Relaxed structures from a DFT study of Si on Hf's site in HfZrO4 (P21)

They can include metastable forms and reference structures, such as a clean host or a free molecule. Learned potentials proposed many of the starting structures, and made any amorphous part.

A periodic cell (Hf15O64SiZr16), relaxed in r2SCAN with forces of up to 0.21 eV/Å left:
96
Lattice="-0.0046 0 10.5321 10.0993 0 5.2652 -0.0023 10.1551 5.266" pbc="T T T"
O 2.01 0.491 1.746
Zr 1.096 2.512 2.392
O 2.857 3.186 3.285
O 5.19 1.263 3.835
O 0.168 1.289 3.864
O 0.208 6.444 3.891
O 0.178 3.856 4.047
O 2.802 0.729 4.485
O 7.836 0.77 4.557
O 2.872 5.771 4.575
Hf 3.826 2.534 5.071
Hf 1.142 0.033 5.429
Hf 6.191 0.026 5.44
Hf 1.167 5.104 5.443
O 2.167 3.295 5.939
O 2.265 8.263 5.939
O 7.214 3.26 5.984
O 4.793 1.267 6.44
O 4.89 6.33 6.465
O 9.687 1.392 6.585
O 0.031 9.013 6.616
O 4.85 3.797 6.691
O 2.13 0.73 7.174
O 7.109 0.679 7.228
O 2.142 5.769 7.21
O 7.227 5.815 7.184
Zr 6.2 2.522 7.748
Zr 1.128 2.581 7.729
Zr 6.277 7.63 7.748
Zr 1.182 7.616 7.796
Zr 8.916 0.052 8.02
Zr 3.835 10.143 8.04
Zr 3.861 5.062 8.073
Zr 8.927 5.144 8.087
O 2.864 3.201 8.622
O 7.891 3.319 8.613
O 2.911 8.294 8.593
O 8.045 8.343 8.62
O 5.07 1.245 9.137
O 5.24 6.339 9.112
O 0.182 6.384 9.159
O 0.171 3.881 9.331
O 0.184 8.915 9.339
O 5.252 8.889 9.317
O 5.203 3.792 9.359
O 7.838 0.799 9.782
O 2.846 5.813 9.838
O 7.915 5.879 9.847
O 2.618 0.475 9.889
Hf 8.902 2.581 10.337
Hf 3.823 2.53 10.38
Hf 3.886 7.605 10.364
Hf 8.999 7.723 10.385
Hf 6.202 0.018 10.698
Hf 1.147 5.105 10.71
Hf 6.241 5.081 10.684
O 2.153 3.264 11.218
O 7.225 3.284 11.234
O 2.216 8.383 11.225
O 7.306 8.412 11.244
O 4.782 1.246 11.725
O 9.876 1.304 11.669
O 4.864 6.341 11.713
O 9.903 6.426 11.761
O 4.832 3.789 11.925
O 9.877 3.861 11.923
O 4.863 8.877 11.928
O 7.189 0.746 12.439
O 7.196 5.795 12.443
O 2.147 5.805 12.456
Zr 6.208 2.561 13.014
Zr 6.252 7.632 12.985
Zr 1.211 7.659 13.002
Zr 8.908 0.079 13.328
Zr 3.837 5.059 13.319
Zr 8.893 5.121 13.347
Zr 3.785 10.116 13.319
O 2.967 8.228 13.843
O 7.991 8.306 13.834
O 7.85 3.35 13.901
O 10.079 1.449 14.244
O 5.246 6.323 14.372
O 5.187 3.804 14.611
O 5.293 8.87 14.59
O 0.407 9.088 14.77
O 7.89 5.861 15.118
Hf 8.919 2.538 15.622
Hf 3.977 7.557 15.597
Hf 8.922 7.65 15.639
Hf 6.24 5.034 15.971
Si 1.491 9.719 16.088
O 7.271 8.411 16.514
O 9.908 6.408 17.015
O 9.911 3.884 17.197
O 4.881 8.867 17.197
O 9.945 8.934 17.243

A periodic cell (Hf15O64SiZr16, charge +2), relaxed in r2SCAN with forces of up to 0.23 eV/Å left:
96
Lattice="-0.0046 0 10.5321 10.0993 0 5.2652 -0.0023 10.1551 5.266" pbc="T T T"
O 2.167 0.672 1.843
Zr 1.159 2.63 2.466
O 2.906 3.215 3.293
O 0.16 1.325 3.833
O 5.267 1.271 3.853
O 0.213 6.445 3.875
O 0.226 3.888 4.036
O 2.817 0.746 4.457
O 2.928 5.679 4.544
O 7.947 0.748 4.562
Hf 3.874 2.556 5.062
Hf 1.178 0.032 5.441
Hf 6.267 0.014 5.402
Hf 1.206 5.169 5.464
O 2.181 3.237 5.946
O 7.215 3.265 5.976
O 2.16 7.757 5.965
O 4.848 1.246 6.404
O 9.858 1.287 6.406
O 4.855 6.314 6.472
O 4.852 3.776 6.67
O 7.16 0.697 7.207
O 7.226 5.803 7.16
O 2.16 0.724 7.262
O 2.056 5.558 7.32
Zr 6.216 2.529 7.742
Zr 1.197 2.61 7.707
Zr 1.219 7.637 7.702
Zr 6.253 7.607 7.695
Zr 8.892 0.033 8.1
Zr 3.864 5.054 8.061
Zr 8.935 5.142 8.058
Zr 3.969 10.129 8.086
O 7.937 3.286 8.586
O 2.922 8.315 8.594
O 7.983 8.326 8.566
O 2.889 3.162 8.68
O 4.936 1.243 9.144
O 5.253 6.347 9.112
O 0.208 1.269 9.228
O 0.207 6.394 9.152
O 0.195 3.848 9.306
O 5.261 3.81 9.331
O 5.283 8.892 9.288
O 0.194 8.953 9.338
O 7.821 0.807 9.795
O 7.928 5.843 9.817
O 2.886 5.805 9.851
Hf 8.935 2.607 10.34
Hf 3.896 7.593 10.329
Hf 3.913 2.662 10.43
Hf 8.934 7.636 10.352
Si 0.463 0.123 10.597
Hf 1.175 5.12 10.687
Hf 6.256 5.105 10.684
O 2.128 0.489 10.891
O 7.239 3.278 11.214
O 7.286 8.378 11.221
O 2.2 3.335 11.263
O 2.268 8.434 11.252
O 4.79 1.27 11.718
O 9.89 1.305 11.736
O 4.882 6.357 11.721
O 9.855 6.425 11.777
O 10.02 9.078 11.806
O 4.878 3.823 11.906
O 9.897 3.858 11.883
O 4.915 8.859 11.867
O 7.152 0.696 12.442
O 7.212 5.771 12.445
O 2.167 5.857 12.447
Zr 6.247 2.566 12.983
Zr 6.275 7.603 12.993
Zr 1.215 7.661 12.998
Zr 3.913 10.06 13.153
Zr 8.875 0.038 13.267
Zr 3.87 5.088 13.305
Zr 8.951 5.133 13.316
O 8.015 8.318 13.827
O 7.953 3.246 13.852
O 2.883 8.389 13.925
O 5.243 6.346 14.382
O 5.29 8.893 14.513
O 5.253 3.806 14.571
O 0.167 9.062 14.697
O 7.907 5.819 15.09
Hf 8.893 2.641 15.601
Hf 3.879 7.553 15.61
Hf 8.945 7.628 15.624
Hf 6.173 10.147 15.93
Hf 6.218 5.071 15.956
O 7.252 8.389 16.461
O 9.918 6.385 17.006
O 4.834 8.867 17.142
O 9.896 3.843 17.174
O 9.95 8.915 17.216

A periodic cell (Hf15O64SiZr16, charge +1, atomic moments summing to 0.9 μB), relaxed in r2SCAN with forces of up to 0.28 eV/Å left:
96
Lattice="-0.0046 0 10.5321 10.0993 0 5.2652 -0.0023 10.1551 5.266" pbc="T T T"
O 2.06 0.474 1.644
Zr 1.079 2.563 2.405
O 2.863 3.186 3.285
O 5.217 1.271 3.845
O 0.194 1.282 3.855
O 0.205 6.43 3.883
O 0.185 3.852 4.037
O 2.806 0.723 4.472
O 7.853 0.764 4.562
O 2.87 5.769 4.57
Hf 3.83 2.542 5.067
Hf 1.151 0.025 5.44
Hf 6.213 0.029 5.434
Hf 1.166 5.102 5.442
O 2.17 3.283 5.944
O 2.225 8.21 5.927
O 7.219 3.257 5.984
O 4.797 1.258 6.431
O 4.886 6.327 6.461
O 9.71 1.391 6.596
O 0.035 9.012 6.644
O 4.852 3.791 6.684
O 2.146 0.713 7.243
O 7.106 0.68 7.233
O 2.139 5.751 7.213
O 7.227 5.818 7.176
Zr 6.212 2.527 7.742
Zr 1.135 2.589 7.739
Zr 6.277 7.623 7.733
Zr 1.191 7.578 7.818
Zr 8.911 0.062 8.04
Zr 3.869 5.063 8.061
Zr 8.925 5.145 8.075
Zr 3.902 10.139 8.069
O 2.87 3.213 8.644
O 7.901 3.316 8.609
O 2.907 8.316 8.584
O 8.027 8.338 8.612
O 5.021 1.255 9.149
O 5.24 6.349 9.108
O 0.175 6.374 9.165
O 5.226 3.812 9.349
O 0.18 3.874 9.33
O 5.253 8.896 9.31
O 0.187 8.915 9.356
O 7.834 0.812 9.782
O 2.844 5.829 9.826
O 7.914 5.878 9.839
O 2.453 0.478 9.981
Hf 8.908 2.584 10.343
Hf 3.865 2.612 10.4
Hf 3.884 7.6 10.358
Hf 8.956 7.677 10.373
Hf 6.2 0.027 10.697
Hf 1.152 5.111 10.706
Hf 6.245 5.097 10.687
O 2.164 3.283 11.235
O 7.231 3.293 11.234
O 2.23 8.389 11.232
O 7.3 8.407 11.243
O 4.766 1.258 11.726
O 9.891 1.3 11.664
O 4.865 6.349 11.713
O 9.902 6.422 11.761
O 4.844 3.809 11.917
O 9.88 3.858 11.918
O 4.881 8.874 11.919
O 7.181 0.751 12.438
O 7.202 5.8 12.44
O 2.151 5.814 12.452
Zr 6.222 2.574 13.013
Zr 6.267 7.623 12.995
Zr 1.212 7.654 12.999
Zr 8.901 0.076 13.32
Zr 3.835 5.069 13.321
Zr 8.896 5.114 13.348
Zr 3.857 10.093 13.26
O 7.996 8.316 13.833
O 7.859 3.348 13.905
O 2.955 8.267 13.857
O 10.079 1.439 14.236
O 5.239 6.332 14.371
O 5.191 3.81 14.602
O 5.284 8.885 14.582
O 0.355 9.051 14.773
O 7.883 5.868 15.11
Hf 8.93 2.528 15.621
Hf 3.968 7.553 15.594
Hf 8.918 7.65 15.643
Hf 6.241 5.033 15.964
Si 1.355 9.613 16.11
O 7.267 8.424 16.507
O 9.91 6.41 17.011
O 9.907 3.893 17.189
O 4.87 8.869 17.185
O 9.952 8.932 17.252
